Calculated properties

* ordered ZnS0.2Se0.6Te0.2 in No. 160: DFT (r2SCAN) enthalpy of formation -0.8 eV atom⁻¹
* LiCaZn4Ga2Al2 in No. 21: DFT-PBEsol calculated energy band gap 0.0 eV
* MgZn4S4Se in R3m, +2% biaxial strain in the (0001) plane: LC-ωPBE calculated direct band gap 7.551 eV
* Fe7Al2 in No. 164: DFT-PBEsol a-axis length 4.008 Å, c lattice constant 7.333 Å, volumetric mass density 7.243 g/cc, ⟨d_NN⟩ 2.395 Å